Simulation summary

DFT (r2SCAN) gives B$_{6}$Nb$_{2}$Ti$_{2}$V (Cmmm) a N(E$_{F}$) of 0.20 per eV per atom.

DFT (r2SCAN) gives LaCe2Cu4Si4 (Immm) a N(E$_{F}$) of 0.62 per eV per atom.

DFT (r2SCAN) predicts that Co$_{2}$IrTi$_{3}$ (P4/mmm) has a N(E$_{F}$) of 0.65 per eV per atom.

DFT (r2SCAN) predicts that La$_{2}$Pd$_{4}$PtSn$_{3}$ (P$\bar{4}$m2) has a N(E$_{F}$) of 0.56 per eV per atom.

DFT (r2SCAN) predicts that Al$_{12}$La$_{4}$Rh (Im$\bar{3}$m) has a N(E$_{F}$) of 0.32 per eV per atom.

DFT (r2SCAN) gives NbPd$_{2}$Rh (P4/mmm) a N(E$_{F}$) of 0.28 per eV per atom.

DFT (r2SCAN) predicts that Mo$_{2}$Nb$_{2}$W$_{3}$ (C2/m) has a N(E$_{F}$) of 0.45 per eV per atom.

DFT (r2SCAN) gives Sc4AuZnC2 (P-6m2) a N(E$_{F}$) of 0.36 per eV per atom.